Formula	Case	Method	Remark	Base-10 logarithm of the uptake rate on Cu(111) relative to SiO$_{2}$ at 150 °C	Base-10 logarithm of the uptake rate on Cu(111) relative to SiO$_{2}$ at 250 °C	Base-10 logarithm of the uptake rate on Cu(111) relative to SiO$_{2}$ at 350 °C
clean (111) surface of copper in comparison with amorphous SiO$_{2}$ bearing 4.1 OH per square nanometer	initial uptake of (diisopropylamino)silane after the inhibitor aniline (100 Pa; a layer with a one-molecule gap in each cell wherever it stays), at 10 Pa precursor	transition-state theory on r²SCAN+rVV10 (no better than guessing on published processes)	this method missed its lab check on sticking probabilities; first steps on ideal surfaces, not a film's selectivity; one patch of a glass that a learned potential made; the reference surface relaxed to a lower form; the slab has a lower form; this approach missed its lab check on selectivity; uptake on Cu(111) is rough	-21.4	-18.0	1.2